Computed values

Mn4GeS8, (001) slab, thickness ≈ 14 Å, indices referred to the ordered cell
functional: PBEsol
lattice parameter a: 6.573 Å
nearest-neighbor distance averaged over all atoms: 2.212 Å
distance between the outermost atomic planes: 11.93 Å

Mg2Pb3S4Se (R-3m)
functional: HSE06
lattice parameter a: 4.010 Å
unit-cell edge length c: 50.40 Å
calculated density: 6.229 g/cm3
nearest-neighbor distance averaged over all atoms: 2.808 Å
separation of the closest pair of atoms: 2.694 Å

scandium vanadium oxide (Sc3VO6) (R-3)
functional: r2SCAN
lattice parameter a: 8.815 Å
unit-cell edge length c: 10.22 Å

barium vanadium sulfide (Ba2VS4) (P21/m)
functional: r2SCAN
lattice parameter a: 6.849 Å
unit cell dimension b: 6.690 Å
unit-cell edge length c: 8.978 Å

vanadium molybdenum oxide (VMo2O8) (P-3m1)
functional: r2SCAN+rVV10
lattice parameter a: 5.581 Å
unit-cell edge length c: 5.867 Å
calculated density: 3.890 g/cm3
nearest-neighbor distance averaged over all atoms: 1.770 Å
average distance from Mo to its 4 nearest neighbors: 1.769 Å

Sr2Zn4GaSn3 intermetallic (P-4m2), Sb_Sn (4-fold site), 1 out of 12
functional: r2SCAN
lattice parameter a: 4.533 Å
unit-cell edge length c: 11.33 Å
average of the 4 shortest interatomic distances from the doping site: 2.737 Å
ΔV_atom/V_atom: 0.396 %

tantalum tungsten titanium carbide (Ta2W3TiC6) (P4mm), N_C (next to 4 Ta and 2 W), 1 out of 24
functional: r2SCAN
lattice parameter a: 3.101 Å
unit-cell edge length c: 13.20 Å
average of the 6 shortest interatomic distances from the doping site: 2.303 Å
ΔV_atom/V_atom: 0.039 %

ScAuZn (P-62m)
functional: r2SCAN
remark: doubtful: the k-mesh, or the interpolation on it, may be too coarse
lattice parameter a: 7.423 Å
unit-cell edge length c: 3.382 Å

ilmenite NiTiO3
functional: r2SCAN
remark: not the ground state
lattice parameter a: 5.024 Å
unit-cell edge length c: 13.72 Å
lab value: a = 5.05, c = 13.85 Å (E2_2)

Fe2CoPt5Ni2 intermetallic (P2/m)
functional: PBEsol
lattice parameter a: 4.528 Å
unit cell dimension b: 2.683 Å
unit-cell edge length c: 10.86 Å

silver aluminum selenide (AgAlSe2) (P3m1)
functional: r2SCAN
lattice parameter a: 3.722 Å
unit-cell edge length c: 7.135 Å

indium aluminum antimonide (InAl5Sb6) (P3m1), Sn_In, 1 out of 4
functional: r2SCAN
lattice parameter a: 4.410 Å
unit-cell edge length c: 21.73 Å
average of the 4 shortest interatomic distances from the doping site: 2.869 Å
ΔV_atom/V_atom: 0.421 %